Zr3NbC2N2 (P-6m2), (11-20) surface, 7.9 Å film by HSE (remark: doubtful: it includes the strain energy of another functional's geometry) → specific surface energy 3.06 J m⁻²
(010) RbKS surface (Pnma), thickness t = 9.9 Å by PET-MAD-S 1.6 (machine-learned potential) → specific surface energy 0.33 J m⁻²
(101) CaWO4 surface (I41/a), thickness t = 9.5 Å by r²SCAN → specific surface energy 0.70 J m⁻²
(010) Au2ZnAl2 surface (Pmmn), thickness t = 8.7 Å by GGA-PBEsol → specific surface energy 1.13 J m⁻²
CaYAgAl (F-43m), (110) surface, 5.1 Å film by GGA-PBEsol → specific surface energy 0.86 J m⁻²
(010) Cu2HgSiSeTe3 surface (Cm), thickness t = 4.3 Å by GGA-PBEsol (remark: doubtful: the cells may differ in a second way, such as a distortion that only some of them made, so their differences needn't come from the stated change) → specific surface energy 0.37 J m⁻²
(11-20) Ir2RhCo3 surface (P3m1), thickness t = 5.3 Å by GGA-PBEsol → specific surface energy 2.89 J m⁻²
(100) BaPt4Si4 surface (I4/m), thickness t = 16.9 Å by r2SCAN+SOC (remark: doubtful: it includes the strain energy of another functional's geometry) → specific surface energy 1.27 J m⁻²
(10-10) Ag5Al surface (P-62m), thickness t = 12.8 Å by GGA-PBEsol → specific surface energy 1.21 J m⁻²
Ag2CuAl (P4mm), (110) surface, 8.5 Å film by PET-MAD-S 1.6 (machine-learned potential) → specific surface energy 1.15 J m⁻²
CdHgZn3Te5 (R3m), (11-20) surface, 6.6 Å film by BEEF-vdW (remark: doubtful: it includes the strain energy of another functional's geometry) → specific surface energy 0.23 J m⁻²
ScHfIrPd (F-43m), (110) surface, 11.5 Å film by GGA-PBEsol → specific surface energy 1.56 J m⁻²
MoIr3 (P63/mmc), (10-10) surface, 14.2 Å film by LDA (remark: doubtful: it includes the strain energy of another functional's geometry) → specific surface energy 3.81 J m⁻²
RhNi3Si2 (Pmc21), (010) surface, 6.9 Å film by HISS (remark: doubtful: it includes the strain energy of another functional's geometry) → specific surface energy 2.41 J m⁻²
(010) CsRb2LaF6 surface (C2/m), thickness t = 10.5 Å by GGA-PBEsol → specific surface energy 0.23 J m⁻²
Gd2CoAl4Ge2 (I4/mmm), (101) surface, 8.0 Å film by HSE12s (remark: doubtful: it includes the strain energy of another functional's geometry) → specific surface energy 1.33 J m⁻²
(110) Sc2Ni6Si surface (C2/m), thickness t = 8.6 Å by GGA-PBEsol → specific surface energy 2.30 J m⁻²
Li3UO4 (I4/mmm), (100) surface, 6.7 Å film by MACE-MPA-0 (machine-learned potential) → specific surface energy 0.43 J m⁻²
(10-10) Ti6ZnTe2 surface (P-62m), thickness t = 18.3 Å by GGA-PBEsol → specific surface energy 1.48 J m⁻²
NiAs-type IrSn (P63/mmc), (110) surface, 10.4 Å film by WC (remark: doubtful: it includes the strain energy of another functional's geometry) → specific surface energy 1.34 J m⁻²
(100) Li4CuNBr2 surface (Immm), thickness t = 5.5 Å by PET-OMAD-S (machine-learned potential) → specific surface energy 0.85 J m⁻²
NiCuIn4 (P4/mmm), (101) surface, 7.1 Å film by PET-OMat-S (machine-learned potential) → specific surface energy 0.66 J m⁻²
(101) Mg2Y3Sc surface (P4/mmm), thickness t = 7.0 Å by LDA (remark: doubtful: it includes the strain energy of another functional's geometry) → specific surface energy 1.13 J m⁻²
(100) CuAsTe3 surface (Cmc21), thickness t = 8.5 Å by MACE-MPA-0 (machine-learned potential) → specific surface energy 0.16 J m⁻²